PET-OMAD-S (machine-learned potential) run on ScLiSe2 in R3m, no. 160 finished: lowest optical phonon at the zone centre (negative if imaginary) = 96.72 cm⁻¹
DFT-LDA run on ScI3 (scandium iodide) in R-3, no. 148, -3% biaxial strain in the (0001) plane finished: lowest optical phonon at the zone centre (negative if imaginary) = 48.08 cm⁻¹
HSE12 run on Mg2CaBN3 in P63/mmc, no. 194, -1.5% biaxial strain in the (0001) plane finished: lowest optical phonon at the zone centre (negative if imaginary) = 49.84 cm⁻¹
r2SCAN meta-GGA run on NaBaSF in P4/nmm, no. 129, +2.4% uniaxial strain along [001] finished: lowest optical phonon at the zone centre (negative if imaginary) = 68.97 cm⁻¹, mean electronic relative permittivity = 3.434, long-wavelength refractive index (mean over directions) = 1.853, birefringence (extraordinary less ordinary index) = -0.064
r²SCAN+D4 run on BaMg2As2O8 in R-3, no. 148, at 6 GPa finished: lowest optical phonon at the zone centre (negative if imaginary) = 113.3 cm⁻¹, mean electronic relative permittivity = 3.132, long-wavelength refractive index (mean over directions) = 1.770, birefringence (extraordinary less ordinary index) = -0.020
HSE06 hybrid DFT run on Ta4ZnC2P in P-6m2 finished: lowest optical phonon at the zone centre (negative if imaginary) = 77.56 cm⁻¹
rVV10 run on HfZr2S2Se4 in P3m1, no. 156, -1.5% biaxial strain in the (0001) plane finished: lowest optical phonon at the zone centre (negative if imaginary) = 20.56 cm⁻¹
DFT (PBEsol) run on Ag2PbI4 in C2/m finished: lowest optical phonon at the zone centre (negative if imaginary) = 10.53 cm⁻¹, mean electronic relative permittivity = 6.235, long-wavelength refractive index (mean over directions) = 2.497
PET-OMat-S (machine-learned potential) run on In2CoNiSb2 in R3m, no. 160, -0.5% biaxial strain in the (10-10) plane finished: lowest optical phonon at the zone centre (negative if imaginary) = 74.87 cm⁻¹
r²SCAN+D3(BJ) run on BaCaBiSbO6 in R3, no. 146 finished: lowest optical phonon at the zone centre (negative if imaginary) = 106.5 cm⁻¹, mean electronic relative permittivity = 4.730, long-wavelength refractive index (mean over directions) = 2.175, birefringence (extraordinary less ordinary index) = -0.083
DFT (PBEsol) run on InGaAl2P4 in P-42m, no. 111, +2.4% uniaxial strain along [001] finished: lowest optical phonon at the zone centre (negative if imaginary) = 77.31 cm⁻¹
PET-OMat-S (machine-learned potential) run on SnGeSi4 in P3m1 finished: lowest optical phonon at the zone centre (negative if imaginary) = 58.40 cm⁻¹, mean lattice thermal conductivity at 300 K = 37.75 W/(m K), lattice thermal conductivity across the c axis at 300 K = 43.98 W/(m K), lattice thermal conductivity along the c axis at 300 K = 25.30 W/(m K), mean lattice thermal conductivity at 300 K with a single isotope of each element = 43.45 W/(m K)